DFT results

SevenNet-0 (machine-learned potential) run on Zr3ZnO (space group Cmcm) finished: lowest optical-branch frequency at the BZ center (negative for an imaginary mode) = 77.06 1/cm
PET-OMAD-S (machine-learned potential) run on InMgCa (space group #189) finished: lowest optical-branch frequency at the BZ center (negative for an imaginary mode) = 79.66 1/cm